1. Zn6S2Se3Te (P-4m2), neutral S vacancy, 24-atom cell, from the pure elements: GGA-PBEsol formation energy 3.42 eV
2. Cr1 Pd4(110) surface (#87), slab thickness = 12.9 Å: PBEsol+DMFT (remark: not the ground state) largest lasting moment of a d shell in the paramagnet 4.280 μB, largest instantaneous moment of a d shell 4.378 μB